Calculated properties

gaseous MoH2CpI by r2SCAN-D4//ωB97X-D3(BJ) -> S–T gap (E_triplet − E_singlet) 27.9 kJ/mol
MeSH adsorbed on hydroxylated anatase TiO2(001), with 4.7 terminal OH per nm², coverage 0.78 per nm², intact by HSE06-D3//r2SCAN+rVV10 (remark: not checked against measurements; the real surface's reconstruction is left out) -> adsorption energy, negative when adsorption is favourable -0.68 eV
pair of neutral Xe and Ba atoms in vacuum, lowest potential curve found, separated-atom asymptote set to zero by scalar-relativistic ωB97M-V (remark: not checked against measurements) -> pair potential V(r) at r = 0.8 Å 822.6 eV, pair potential V(r) at r = 0.9 Å 535.9 eV, pair potential V(r) at r = 1 Å 358.8 eV, pair potential V(r) at r = 1.1 Å 249.2 eV, pair potential V(r) at r = 1.2 Å 178.3 eV, pair potential V(r) at r = 1.3 Å 130.0 eV
amorphous Ga-Zn oxide (Ga:Zn = 1:5), O atom (neighbours Zn at 1.92 Å (which has 4 O), Zn at 1.97 Å (4 O), Ga at 1.99 Å (5 O), Zn at 2.08 Å (4 O)), defect-free, quenched sample 1 by r2SCAN meta-GGA (remark: not checked against measurements; a learned potential made the glass) -> initial-state O 1s core-level binding energy shift relative to the O average in the defect-free film -0.09 eV
Ta [Im-3m], hop of a single V impurity into an adjacent Ta vacancy, jump vector (0.5, 0.5, 0.5) in fractional coordinates, jump length 2.86 Å by PBEsol + a wind-force scattering model (remark: the same calculation in r2SCAN missed its lab check; not relaxed in its magnetic state; its sign is often wrong in transition metals) -> electron-wind coefficient K = Z*_wind ρ for current along the jump (negative for a push along the electron flow) 111 uOhm cm
surface obtained from bare a-InGaZnO4 by exchanging 6.0 O per nm² for 2 F apiece, A = 1.16 nm² per surface cell by r2SCAN+rVV10 (remark: one patch of a glass that a learned potential made) -> mean QTAIM (Bader) atomic charge in the starting surface, surface Ga subsequently bonded to 2 added F 1.93 e, final-state mean Bader charge of surface gallium bonded to 2 added F 2.04 e, average initial length of the Ga–O back bonds left unbroken by the modification, for surface Ga atoms that bond to 2 added F 1.876 angstrom, mean Ga–O back-bond length after modification, intact back bonds of surface Ga bonded to 2 added F 1.903 angstrom
gas-phase dissociative electron attachment e⁻ + AlMe2(O2CH) → AlMe(O2CH) + CH3⁻ by CCSD(T)//ωB97X-D3(BJ) (remark: not checked against measurements) -> thermochemical threshold Eth(0 K) 3.65 eV
a free-standing (001) film of 2 cation layers cut from polar orthorhombic (Pca21) Hf0.5Zr0.5O2, polar axis c, Hf and Zr in alternate planes, bare, faces named by its polarization as cut by r2SCAN+rVV10 (remark: this method missed its lab check; the film left that phase as it relaxed, and what it became depends on the search) -> (d_1,2 − d_bulk)/d_bulk for cation planes numbered from the +P face 9.1 %
amorphous In-Ga-O with In:Ga = 3:1, In atom (neighbours O at 2.10, 2.11, 2.12, 2.15 and 2.22 Å; nearest metal In at 3.16 Å; 2.55 Å from the defect) at an O vacancy (charge +1; the missing O was bonded to 4 In; nearest metals In at 2.0 Å, In at 2.3 Å, In at 2.6 Å, In at 3.4 Å and In at 3.9 Å) by HSE06 on r2SCAN geometries (remark: not checked against measurements; a learned potential made the glass; it may ionize in a larger cell; this method's Ga and In couplings were 30 to 70% too small in two measured radicals; the isotropic part lacks core polarization; this form is never the stable one in HSE06) -> A_iso(¹¹⁵In) 251 MHz, smallest-magnitude principal value of the ¹¹⁵In hyperfine tensor 238 MHz, A_mid(¹¹⁵In) (hyperfine principal value of intermediate magnitude) 239 MHz, principal ¹¹⁵In hyperfine coupling constant of greatest magnitude 275 MHz
CH3NH2 adspecies on the Si termination of CoSi2(111) by rev-vdW-DF2 -> vibrational zero-point energy change accompanying adsorption 0.09 eV, total net Bader charge summed over the adsorbate atoms 0.01 e, adsorbate-induced work function change, one adsorbate per 1.12 nm² -1.13 eV, maximum harmonic vibrational wavenumber of the adsorbate 3353 cm-1
amorphous In-Zn oxide (In:Zn = 1:1), 11 O atoms (those within 4 Å of the defect) at an O vacancy (charge +2; the missing O was bonded to 4 In; nearest metals In at 2.1 Å, In at 2.3 Å, In at 2.6 Å, In at 2.7 Å and Zn at 3.0 Å) by r2SCAN meta-GGA (remark: not checked against measurements; a learned potential made the glass; includes a lasting rearrangement of the glass; without the cell's charged background, about 0.2 eV higher per unit of positive charge) -> average initial-state O 1s BE shift vs. the same atoms in the defect-free cell -0.05 eV
NiAl intermetallic [Pm-3m], substitutional silver on the aluminum site (AgAl), rich conditions defined by equilibrium with the elemental solids or by vacancy formation energies falling to zero, other intermetallic or compound phases disregarded by RPBE on r2SCAN geometries (remark: not checked against measurements) -> Ag impurity formation energy in the Ni-rich limit, referenced to bulk Ag 0.47 eV, Ag impurity formation energy in the Al-rich limit, referenced to bulk Ag 1.51 eV
a-Si3N4 with 4.3 NH2/nm² and 4.3 NH/nm², reaction N-H* + Ru(tmm)(CO)3 → N-Ru(CO)3(tmm·H)* (Ru(tmm)(CO)3 = tricarbonyl(trimethylenemethane)ruthenium) at a full inhibitor layer of pivalic acid (bound by tBuCOOH + NH2* → C5H9O2* + NH3; 3.4 per nm²), less one molecule per cell,, slab cell with a surface area of 1.16 nm² by rev-vdW-DF2//r2SCAN+rVV10 (remark: not checked against measurements; its edge-sharing tetrahedra may be unusually reactive; one patch of a glass that a learned potential made; the slab has a lower form) -> ΔE_rxn (separated reactants → adsorbed products) 1.40 eV
wurtzite-type AlN with lutetium substituted on 33.3% of the cation sites, (0001)-oriented film at -3% biaxial strain, single Al32Lu16N48 special quasirandom structure, monodomain by r2SCAN meta-GGA (remark: not checked against measurements) -> second-order elastic constant C11 304 GPa, second-order elastic constant C12 153 GPa, second-order elastic constant C13 132 GPa, second-order elastic constant C33 293 GPa, second-order elastic constant C44 66 GPa
Ni(iPr-amd) adsorbed on Ni/Si-terminated NiSi(111), iPr-amd: N,N'-diisopropylacetamidinate by rev-vdW-DF2 -> minimum bond length from adsorbed-species nickel to surface silicon 2.22 angstrom, minimum Ni-Ni bond length between adsorbate and surface 2.52 angstrom, minimum bond length from adsorbed-species nitrogen to surface silicon 1.85 angstrom, maximum C-C bond length within the adsorbate 1.53 angstrom, d(Ni–N) in the adsorbate 1.93 angstrom, longest C–N bond in the adsorbed species 1.49 angstrom
amorphous In-Zn oxide (In:Zn = 1:3), O atom (neighbours Zn at 1.89 Å (which has 4 O), Zn at 2.07 Å (5 O), In at 2.10 Å (6 O), In at 2.42 Å (6 O); 2.61 Å from the defect) at interstitial H (charge -1; as H on metal; nearest metals Zn at 1.6 Å, Zn at 1.9 Å, In at 2.9 Å, Zn at 3.0 Å and Zn at 3.0 Å) by HSE06 ΔSCF on r2SCAN geometries (remark: not checked against measurements; a learned potential made the glass; usually not the lowest form at this charge; without the cell's charged background, about 0.2 eV higher per unit of positive charge) -> O 1s core-level shift (CLS) from the mean O binding energy in the pristine film -0.75 eV